[r2SCAN meta-GGA] amorphous In-Ga-Zn-O (In:Ga:Zn = 5:1:3), O atom (bonded to 3 In; 3.55 Å from the defect) at an O vacancy (charge 0; the missing O was bonded to 3 In and 1 Zn; nearest metals In at 1.7 Å, In at 1.9 Å, Zn at 2.2 Å, In at 2.7 Å and In at 3.5 Å) (remark: not checked against measurements; a learned potential made the glass; with the core hole its sign may differ): initial-state O 1s binding-energy shift (relative to its element's mean in the defect-free film) = -0.19 eV, initial-state O 1s binding-energy shift (relative to the same atom without the defect) = 0.08 eV
[harmonic transition-state theory on RPBE//rev-vdW-DF2] reaction TiF* → Ti* + F* on Si-terminated C54-TiSi2(111) precovered with 8.8 Si per nm², 1.36 nm² surface supercell (remark: the surface itself rearranges; no saddle was found on the path): log10 of the forward rate constant in s⁻¹ (200 °C) = 2.1, log10 of the forward rate constant in s⁻¹ (300 °C) = 4.1, log10 of the forward rate constant in s⁻¹ (400 °C) = 5.4, log10 of the backward rate constant in s⁻¹ (300 °C, per site at unit coverages) = 11.1
[r2SCAN+rVV10] reduced-density amorphous SiO2, one Ar atom, saddle point at a single cell's diffusion bottleneck, in an Si9O9 ring, centered 2.78 Å from the closest atom of the guest-free glass, closest contact d(Ar–O) = 2.93 Å (remark: the glass is a bond-switching model): Bader charge of Ar = 0.00 e, largest displacement of an atom of the glass = 0.15 Å, strain energy of the glass = 0.05 eV
[r2SCAN+rVV10] w-Al0.75Sc0.25N:Ga with Ga at 16.7% of cation sites, (0001) film, -1% biaxial strain, one Al28Sc12Ga8N48 SQS (remark: not checked against measurements): static permittivity perpendicular to c (at fixed strain) = 9.21, static permittivity along c (at fixed strain) = 11.48
[HSE06 on r2SCAN geometries] In2O3 in the amorphous state, O atom (bonded to 4 In; 3.54 Å from the defect) at interstitial H (charge +1; as a hydroxyl; nearest metals In at 2.4 Å, In at 2.4 Å, In at 2.8 Å, In at 2.9 Å and In at 3.3 Å) (remark: such values missed their lab check; a learned potential made the glass): quadrupole coupling C_Q of ¹⁷O = -2.33 MHz
[rev-vdW-DF2] cyclo[CH(SiI)CHCHCHCH] adsorbate on Ni-terminated Ni2Si(100) in the δ phase (setting with b < a < c) (remark: this method missed its lab check): formation energy (against HI(g), SiH4(g), CH4(g) and H2(g)) = 2.40 eV
[DD-PBE0 on HSE06 geometries] InGaZnO4 [P2/m], Li on Zn's site next to a vacancy of O, Ga and Zn ordered in rows, charge 0, spin 1/2, on the O site with 3 In and 1 Zn at a mean 2.12 Å, about Cs symmetry, nucleus: Li with 4 O at 1.91 to 2.00 Å, part of the defect, 3.93 Å from the atom with the most spin (remark: this charge is never the stable one): isotropic ⁷Li hyperfine coupling a = 0.40 MHz, axial ⁷Li hyperfine coupling b (A∥ = a + 2b) = 0.76 MHz, quadrupole coupling eQVzz/h of ⁷Li = -0.15 MHz, net spin on the atom (in its Voronoi cell) = 0.043 electrons
[r2SCAN-D4//PBE0-D3(BJ)] the gas-phase reaction Cu(hfac)(CNMe) → Cu(hfac) + CNMe, CNMe: methyl isocyanide, hfac: hexafluoroacetylacetonato (remark: this method missed its lab check): bond dissociation enthalpy at 298 K = 228.1 kJ/mol
[ωB97M-V/C-PCM//B3LYP-D4] Ga-As bond breaking by H2O, with assistance from NH3, in the water-solvated Ga(OH)2(H2O)-AsH2 cluster model of GaAs, with 3 extra water molecules treated explicitly, 1 mol L⁻¹ etchant, via hydrolysis (remark: this method missed its lab check; in ωB97M-V/SMD it lies below a neighboring minimum, so is no barrier from that side; includes the metal's uptake of water; the metal may hold too few waters): Gibbs energy of the second transition state relative to the separated reactants (Ga-As breaks, 25 °C) = 36.8 kJ/mol
[B2GP-PLYP-D3(BJ)//ωB97X-D3(BJ)] WF3⁺ + NH2 + 2e⁻ channel in electron ionization of gas-phase WF3(NH2) (remark: not checked against measurements; a ground state's spin is unsure): thermochemical threshold energy at 0 K = 12.27 eV
[CCSD(T)//ωB97X-D3(BJ)] the gas-phase ion-pair formation e⁻ + nOctSH → CH2CH2CH2CH2CH2CH2SH⁻ (rearranged) + C2H5⁺ + e⁻, parent molecule: 1-octanethiol (remark: not checked against measurements): thermochemical threshold energy at 0 K = 9.24 eV
[r2SCAN+rVV10] borophosphosilicate glass with three B and two P to 14 Si (modelled as Si28B6P4O75), reaction P-O + H2 → P-H + H-O of one molecule with one P-O bond, at one 1.57 Å bond picked as typical, with the attacked P bonded to 4 O, and the leaving O to 1 P and 1 Si at an angle of 128° to the bond (remark: the glass is a bond-switching model; the highest of 2 saddles; the H passes by way of another atom; a higher saddle may lie on the way): zero-point correction to the transition-state energy (relative to the free gas and the empty glass) = 0.12 eV
[DFT (PBEsol)] Ru [P63/mmc], step along [-12-10] on the (10-10) surface, vicinal surface: (40-41), unreconstructed, step height: one layer, terrace width: 16.9 Å, terrace termination: short d_12, edge termination: 2nd lowest PBEsol energy, min. CN: 6 (Ru) (remark: such dipoles came out smaller than the few measured ones): step dipole moment per period (positive if it lowers the work function) = 0.298 D
[HSE06 on r2SCAN geometries] GaAs [F-43m], coherent twin boundary on (111), a rotation twin, with 2×10²⁰ free holes per cm³ (remark: not checked against measurements; the cell has little or no gap): fault energy = 20.5 mJ/m²
[r2SCAN+rVV10] wurtzite AlN with Zn on 16.7% of the cation sites and Ti on 16.7% of the cation sites, (0001) film at +2% biaxial strain, one quasi-random Al32Zn8Ti8N48 cell: effective coordination number of N = 3.9, mean bond length of N = 1.927 Å
[ωB97M-V//PBE0-D3(BJ)] gas-phase reaction SiH2(NMe2)2 + NH3 → SiH(NH2)(NMe2)2 + H2: reaction enthalpy at 298 K = -57.9 kJ/mol, Gibbs energy of reaction at 298 K and 1 bar = -47 kJ/mol, Gibbs energy of reaction at 500 K and 1 bar = -41 kJ/mol, Gibbs energy of reaction at 700 K and 1 bar = -36 kJ/mol